{"formula": "BHfNNb", "sg": "R3m", "case": "lattice parameters set to HfNbCN values", "xc": "GGA-PBEsol", "resistivity–mean free path product in the basal plane [10⁻¹⁶ Ω m²]": 10.57, "ρ0 × λ (∥ c) [10⁻¹⁶ Ω m²]": 9.593}
{"formula": "BLiPt2", "sg": "P-3m1", "xc": "GGA-PBEsol", "resistivity–mean free path product in the basal plane [10⁻¹⁶ Ω m²]": 13.75, "ρ0 × λ (∥ c) [10⁻¹⁶ Ω m²]": 27.45}
{"formula": "AsGaInSb", "sg": "P4mm", "case": "+1.5% (001) biaxial strain", "xc": "r²SCAN", "resistivity–mean free path product in the basal plane [10⁻¹⁶ Ω m²]": 12.19, "ρ0 × λ (∥ c) [10⁻¹⁶ Ω m²]": 66.16, "E(ε) − E(0) [meV/atom]": 3.612, "⟨σ∥⟩ (tension positive) [GPa]": 1.472}
{"formula": "PdRh", "sg": "P4/mmm", "case": "lattice parameters set to RhNi values", "xc": "LDA", "resistivity–mean free path product in the basal plane [10⁻¹⁶ Ω m²]": 3.509, "ρ0 × λ (∥ c) [10⁻¹⁶ Ω m²]": 3.215}
{"formula": "Ru2Sc3Zn", "sg": "P4/mmm", "xc": "GGA-PBEsol", "resistivity–mean free path product in the basal plane [10⁻¹⁶ Ω m²]": 8.527, "ρ0 × λ (∥ c) [10⁻¹⁶ Ω m²]": 9.566, "Poisson's ratio (Hill)": 0.313, "longitudinal sound velocity vl (polycrystalline) [km/s]": 5.270, "aggregate shear-wave velocity VS [km/s]": 2.748, "ΘD (elastic) [K]": 358.6}
{"formula": "GaSb3Ti2", "sg": "P-4m2", "xc": "GGA-PBEsol", "resistivity–mean free path product in the basal plane [10⁻¹⁶ Ω m²]": 14.71, "ρ0 × λ (∥ c) [10⁻¹⁶ Ω m²]": 82.60, "Poisson's ratio (Hill)": 0.202, "longitudinal sound velocity vl (polycrystalline) [km/s]": 5.220, "aggregate shear-wave velocity VS [km/s]": 3.192, "ΘD (elastic) [K]": 388.4}
{"formula": "NTi", "sg": "P6_3/mmc", "case": "wurtzite input cell", "xc": "AM05", "resistivity–mean free path product in the basal plane [10⁻¹⁶ Ω m²]": 9.490, "ρ0 × λ (∥ c) [10⁻¹⁶ Ω m²]": 7.055, "total energy with respect to the NaCl-type structure [meV/atom]": 143.9}
{"formula": "body-centered tetragonal In", "case": "uniaxial [001] strain of +1%", "xc": "r²SCAN", "resistivity–mean free path product in the basal plane [10⁻¹⁶ Ω m²]": 7.728, "ρ0 × λ (∥ c) [10⁻¹⁶ Ω m²]": 6.903}
{"formula": "Au2InSbSn", "sg": "P3m1", "xc": "GGA-PBEsol", "resistivity–mean free path product in the basal plane [10⁻¹⁶ Ω m²]": 10.13, "ρ0 × λ (∥ c) [10⁻¹⁶ Ω m²]": 9.928, "Poisson's ratio (Hill)": 0.457, "longitudinal sound velocity vl (polycrystalline) [km/s]": 2.828, "aggregate shear-wave velocity VS [km/s]": 0.794, "ΘD (elastic) [K]": 93.61}
{"formula": "LaCu3Si", "sg": "P4mm", "xc": "GGA-PBEsol", "resistivity–mean free path product in the basal plane [10⁻¹⁶ Ω m²]": 14.36, "ρ0 × λ (∥ c) [10⁻¹⁶ Ω m²]": 9.497, "Poisson's ratio (Hill)": 0.329, "longitudinal sound velocity vl (polycrystalline) [km/s]": 4.762, "aggregate shear-wave velocity VS [km/s]": 2.403, "ΘD (elastic) [K]": 313.6}
{"formula": "NZr2", "sg": "R-3m", "xc": "GGA-PBEsol", "resistivity–mean free path product in the basal plane [10⁻¹⁶ Ω m²]": 11.10, "ρ0 × λ (∥ c) [10⁻¹⁶ Ω m²]": 9.251}
{"formula": "SrScZn2Ga2", "sg": "P-3m1", "xc": "GGA-PBEsol", "resistivity–mean free path product in the basal plane [10⁻¹⁶ Ω m²]": 15.19, "ρ0 × λ (∥ c) [10⁻¹⁶ Ω m²]": 25.63, "Poisson's ratio (Hill)": 0.205, "longitudinal sound velocity vl (polycrystalline) [km/s]": 4.716, "aggregate shear-wave velocity VS [km/s]": 2.873, "ΘD (elastic) [K]": 346.2}
{"formula": "HfLaNi", "sg": "P4/nmm", "xc": "GGA-PBEsol", "resistivity–mean free path product in the basal plane [10⁻¹⁶ Ω m²]": 12.79, "ρ0 × λ (∥ c) [10⁻¹⁶ Ω m²]": 8.917, "Poisson's ratio (Hill)": 0.348, "longitudinal sound velocity vl (polycrystalline) [km/s]": 3.598, "aggregate shear-wave velocity VS [km/s]": 1.736, "ΘD (elastic) [K]": 207.2}
{"formula": "Ru3ScTa2", "sg": "P4/mmm", "xc": "GGA-PBEsol", "resistivity–mean free path product in the basal plane [10⁻¹⁶ Ω m²]": 10.88, "ρ0 × λ (∥ c) [10⁻¹⁶ Ω m²]": 33.84, "Poisson's ratio (Hill)": 0.332, "longitudinal sound velocity vl (polycrystalline) [km/s]": 5.166, "aggregate shear-wave velocity VS [km/s]": 2.591, "ΘD (elastic) [K]": 346.3}
{"formula": "AlGaLaPd", "sg": "R3m", "xc": "r²SCAN", "resistivity–mean free path product in the basal plane [10⁻¹⁶ Ω m²]": 13.18, "ρ0 × λ (∥ c) [10⁻¹⁶ Ω m²]": 34.03}
{"formula": "AgCu", "sg": "P-6m2", "case": "lattice parameters set to PdAg values", "xc": "GGA-PBEsol", "resistivity–mean free path product in the basal plane [10⁻¹⁶ Ω m²]": 7.484, "ρ0 × λ (∥ c) [10⁻¹⁶ Ω m²]": 8.914}
{"formula": "C11b HfPd2", "xc": "r²SCAN", "resistivity–mean free path product in the basal plane [10⁻¹⁶ Ω m²]": 10.41, "ρ0 × λ (∥ c) [10⁻¹⁶ Ω m²]": 15.61}
{"formula": "Pt2YZn", "sg": "P4/mmm", "xc": "r²SCAN", "resistivity–mean free path product in the basal plane [10⁻¹⁶ Ω m²]": 15.59, "ρ0 × λ (∥ c) [10⁻¹⁶ Ω m²]": 7.132}
{"formula": "YCu2Ga2", "sg": "I4/mmm", "xc": "GGA-PBEsol", "resistivity–mean free path product in the basal plane [10⁻¹⁶ Ω m²]": 8.857, "ρ0 × λ (∥ c) [10⁻¹⁶ Ω m²]": 12.40, "Poisson's ratio (Hill)": 0.328, "longitudinal sound velocity vl (polycrystalline) [km/s]": 4.732, "aggregate shear-wave velocity VS [km/s]": 2.394, "ΘD (elastic) [K]": 313.8}
{"formula": "PdGaO2", "sg": "R-3m", "xc": "GGA-PBEsol", "resistivity–mean free path product in the basal plane [10⁻¹⁶ Ω m²]": 16.59, "ρ0 × λ (∥ c) [10⁻¹⁶ Ω m²]": 299.7, "Poisson's ratio (Hill)": 0.320, "longitudinal sound velocity vl (polycrystalline) [km/s]": 6.131, "aggregate shear-wave velocity VS [km/s]": 3.156, "ΘD (elastic) [K]": 470.1}
{"formula": "ScZr3", "sg": "P4/mmm", "xc": "r²SCAN", "resistivity–mean free path product in the basal plane [10⁻¹⁶ Ω m²]": 9.801, "ρ0 × λ (∥ c) [10⁻¹⁶ Ω m²]": 13.31}
{"formula": "AlIr2NbSr", "sg": "I-4m2", "xc": "GGA-PBEsol", "resistivity–mean free path product in the basal plane [10⁻¹⁶ Ω m²]": 16.17, "ρ0 × λ (∥ c) [10⁻¹⁶ Ω m²]": 16.75, "Poisson's ratio (Hill)": 0.388, "longitudinal sound velocity vl (polycrystalline) [km/s]": 4.276, "aggregate shear-wave velocity VS [km/s]": 1.828, "ΘD (elastic) [K]": 227.9}
{"formula": "MgPtCu2", "sg": "P4/mmm", "xc": "r²SCAN", "resistivity–mean free path product in the basal plane [10⁻¹⁶ Ω m²]": 11.96, "ρ0 × λ (∥ c) [10⁻¹⁶ Ω m²]": 19.34}
{"formula": "ZnGa", "sg": "R-3m", "xc": "GGA-PBEsol", "resistivity–mean free path product in the basal plane [10⁻¹⁶ Ω m²]": 6.086, "ρ0 × λ (∥ c) [10⁻¹⁶ Ω m²]": 10.20}